DFT results

- trigonal CdBeSeTe in No. 156, (11-20) surface, 12.5 Å film: DFT (LDA) (remark: doubtful: it includes the strain energy of another functional's geometry) surface energy 0.39 J/m²
- tetragonal SrSnP (strontium tin phosphide) in No. 129, (100) surface, 8.6 Å film: DFT (PBEsol) work function 3.39 eV
- monoclinic Mg4SnGeO4Se4 in No. 8: DFT (r2SCAN) computed band gap 0.88 eV
- HfZr4N5 in R-3m, neutral Hf-on-Zr antisite (site 1 of 2), 30-atom cell, from the pure elements: PET-OMat-S (machine-learned potential) defect formation energy -0.04 eV
- rhombohedral HfZr2Se6 (hafnium zirconium selenide) in No. 148, 2D sheet, 1 layer: r2SCAN+D3(BJ) mean electron mass 0.40 electron masses
- triclinic MgZn2O3 (magnesium zinc oxide) in No. 1, V_O^0 center (site 2 of 6), 24-atom cell: DFT (PBE) mean outward shift of the defect site's first shell of neighbours -0.032 Å, largest shift of a host atom 0.762 Å
- tetragonal AgO4I in No. 121, (100) surface, 13.0 Å film: DFT (PBEsol) (remark: doubtful: the gap is so narrow that the bands may be crossed or inverted) computed smallest direct gap 0.159 eV
- B20 nickel monosilicide in No. 198, (001) surface, 4.5 Å film: DFT (LDA) (remark: doubtful: it includes the strain energy of another functional's geometry) surface energy 1.48 J/m²
- Ge2N2O in Cmc21, (110) surface, 19.7 Å film: PBE0@PBE computed band gap 4.37 eV
- NaScN2I2 in P4/mbm, S substituting for I, 25% S: DFT (PBE) density of states within about 0.4 eV of the Fermi level 0.392 states/eV per atom
- anhydrite II (calcium sulfate), (100) surface, 7.0 Å film: HSE06@PBE electron affinity 1.30 eV
- CrB-type nickel monoboride, Co_Ni center, 1 in 12: DFT (PBE) (remark: doubtful: it includes the strain energy of another functional's geometry) substitution energy -0.36 eV
- cubic ScIn3N4 (scandium indium nitride) in No. 215: DFT (PBEsol) computed band gap 0.99 eV
- orthorhombic Nb2SnS (niobium tin sulfide) in No. 44, (010) surface, 7.1 Å film: DFT (PBE) work function 4.02 eV
- trigonal VAsBr in No. 156, 2D sheet, 1 layer: MS2 (remark: doubtful) electron affinity 4.54 eV
- triclinic magnesium titanate in No. 2, V_O^0 center (site 2 of 3), 30-atom cell, from the pure elements: DFT (PBEsol) (remark: doubtful: it relaxed to a cell whose proportions differ from the given one's by over 8%) defect formation energy 6.43 eV
- orthorhombic GaIn3Sb4 (gallium indium antimonide) in No. 25: DFT (PBEsol) lattice constant a 4.532 Å, lattice constant b 9.093 Å, lattice constant c 6.419 Å, density 5.657 g/cm³, mean distance to the nearest neighbour 2.739 Å, mean distance from Sb to its 4 nearest neighbours 2.781 Å
- monoclinic TiIrSi2 (titanium iridium silicide) in No. 11, Ti_Ir^0 center, 32-atom cell: DFT (r2SCAN) density of states within about 0.4 eV of the Fermi level 0.499 states/eV per atom
- trigonal SiNb2N3 in No. 164, (10-10) surface, 9.9 Å film: DFT (PBE) mean distance to the nearest neighbour 1.933 Å, distance between the film's outermost nuclei 8.710 Å, shortest distance between two atoms 1.763 Å
- TaWSe4 in C2/m, sheet, 1 layer: WC density of states within about 0.2 eV of the Fermi level 0.549 states/eV per atom
- hexagonal Ge3Si3N8 in No. 174, N_i^0 center, 28-atom cell, from the pure elements: DFT (r2SCAN) (remark: doubtful: it includes the strain energy of another functional's geometry) defect formation energy 5.20 eV
- ScAl3N4 in Pm-3m: r2SCAN+rVV10 energy of mixing from ScN and AlN in the Fm-3m structure 192.7 meV/atom
- rhombohedral CsKBr2 (cesium potassium bromide) in No. 166, V_K^0 center, 28-atom cell, from the pure elements: MACE-MPA-0 (machine-learned potential) defect formation energy 2.94 eV
- monoclinic InGa2Al2As5 (indium gallium aluminum arsenide) in No. 8: DFT (PBE) lattice constant a 13.64 Å, lattice constant b 4.118 Å, lattice constant c 10.10 Å, density 4.588 g/cm³, mean distance to the nearest neighbour 2.498 Å, β of the conventional cell 119.4 °